First-principles data

Task: estimate the r²SCAN result for Dy4NiGa12 (Im-3m, No. 229).
Answer: ΔH_f -0.61 eV per atom

Task: estimate the r²SCAN result for Ca3Ni3Ge (Cmcm, No. 63).
Answer: CIE L* 78, CIELAB red-green coordinate a* -1, yellowness (b*) 4 and C* (CIELAB color) 5

Task: estimate the r²SCAN result for Sr3Cu2Al9 (Immm, No. 71).
Answer: absorption cross section per particle volume (C_abs/V) for a small sphere immersed in water, 400 to 700 nm 14 μm²/μm³ and absorption cross section per particle volume (C_abs/V) for a small sphere immersed in water, 700 to 1350 nm 5.0 μm²/μm³

Q: What does r²SCAN+U+rVV10 give for Rb2InTiBr6 (P21/c, No. 14)?
A: The Ti 3d-band center vs. VBM (occupied states) is -2.12 eV, the Br 4p electron count per atom (filled states) is 5.5 and the Br 4p-band center vs. VBM (occupied states) is -2.46 eV.

Task: estimate the r²SCAN result for Y3Ni (Pnma, No. 62).
Answer: total magnetic moment per atom 0.18 μB/atom

Q: What does r²SCAN give for Hf2VPtN (P4/mmm, No. 123)?
A: The total magnetic moment per atom is 0.00 μB/atom.

Q: What does r²SCAN give for GdSiO (R-3m, No. 166)?
A: The V_zz at the Gd nucleus is 4.98 ×10²¹ V/m², the gadolinium electric field gradient (EFG) asymmetry parameter is 0.01, the magnitude of C_Q(Gd) is 153 MHz, the highest ν_NQR(Gd) is 76.4 MHz, the V_zz at the Si nucleus is -3.44 ×10²¹ V/m² and the silicon electric field gradient (EFG) asymmetry parameter is 0.00.

Q: What does r²SCAN give for ScIn5 (Cmmm)?
A: The absorption cross section per particle volume (C_abs/V) for a small sphere immersed in water, 400 to 700 nm is 8.9 μm²/μm³ and the absorption cross section per particle volume (C_abs/V) for a small sphere immersed in water, 700 to 1350 nm is 2.2 μm²/μm³.

Q: What does r²SCAN give for Gd4Si3S12 (P21/c, No. 14)?
A: The ΔE_hull is 0.0 meV atom⁻¹, the E_coh per atom is 5.07 eV per atom and the density is 4.08 g/cm^3.
When it is measured, the density is 4.185 g/cm³ (monoclinic, single crystal, calculated from X-ray cell).

Q: What does r²SCAN give for Sc5HfAg4 (P4/mmm, No. 123)?
A: The ε″ (interband, 0.5 eV) is 66, the ε″ (interband, 0.75 eV) is 52, the ε″ (interband, 1 eV) is 25, the ε″ (interband, 1.25 eV) is 16, the ε″ (interband, 1.5 eV) is 11 and the ε″ (interband, 2 eV) is 8.4.

Task: estimate the r²SCAN result for Ag3Au7Sn2 (P2/m, No. 10).
Answer: bare Drude plasma energy 6.46 eV, lowest principal unscreened plasma frequency 6.18 eV, plasmonic FOM (−Re ε/Im ε) at 633 nm 2.0, solar absorptance of an opaque sample 19 %, T_lum (film thickness 10 nm) 37 % and spectral width of the hyperbolic regime 0.00 eV

Task: estimate the r²SCAN result for CaMnN3 (Cmcm, No. 63).
Answer: V_zz at the Ca nucleus 3.06 ×10²¹ V/m², calcium electric field gradient (EFG) asymmetry parameter 0.07, magnitude of C_Q(Ca) 3.02 MHz, highest ν_NQR(Ca) 0.647 MHz, V_zz at the Mn nucleus -1.12 ×10²¹ V/m² and manganese electric field gradient (EFG) asymmetry parameter 0.84

Q: What does r²SCAN shifted to the HSE06 gap give for monoclinic praseodymium scandium borate?
A: The long-wavelength index of refraction is 1.80, the high-frequency dielectric constant is 3.22, the refractive index at 589 nm is 1.82, the long-wavelength Δn is 0.068, the birefringence at a wavelength of 589 nm is 0.071 and the Abbe value is 53.

Task: estimate the r²SCAN result for CaSb10O10S6 (C2/c, No. 15).
Answer: computed direct band gap 2.05 eV and computed band gap with SOC 1.99 eV

Task: estimate the r²SCAN+rVV10 shifted to the HSE06 gap result for C9H21ClF3N3Si (R3c).
Answer: long-wavelength index of refraction 1.59, high-frequency dielectric constant 2.52, refractive index at 589 nm 1.60, long-wavelength Δn 0.010, birefringence at a wavelength of 589 nm 0.010 and Abbe value 67

Task: estimate the r²SCAN+rVV10 result for Ba3FeUS6 (R-3c).
Answer: V_zz at the S nucleus 2.46 ×10²¹ V/m², sulfur electric field gradient (EFG) asymmetry parameter 0.58, magnitude of C_Q(S) 4.12 MHz and highest ν_NQR(S) 2.17 MHz